Simulation summary

Ca4Ir7As6 (Im-3m); r2SCAN; rigidity modulus: 76.8 GPa; E-modulus: 196 GPa; Poisson's ratio: 0.28; theoretical density: 11.2 g/cm^3; bulk modulus: 145 GPa; universal anisotropy index A^U: 0.26
SnGaY2 (P2_1/m); r2SCAN; rigidity modulus: 48.9 GPa; E-modulus: 120 GPa; Poisson's ratio: 0.22; theoretical density: 5.92 g/cm^3; bulk modulus: 72.2 GPa; universal anisotropy index A^U: 0.44
Ag4EuSb2 (R-3m); r2SCAN; rigidity modulus: 15.9 GPa; E-modulus: 43.8 GPa; Poisson's ratio: 0.38; theoretical density: 8.62 g/cm^3; bulk modulus: 58.0 GPa; universal anisotropy index A^U: 14
PdIr5Ti6 (C2/m); r2SCAN; rigidity modulus: 87.2 GPa; E-modulus: 232 GPa; Poisson's ratio: 0.33; theoretical density: 12.6 g/cm^3; bulk modulus: 228 GPa; universal anisotropy index A^U: 0.26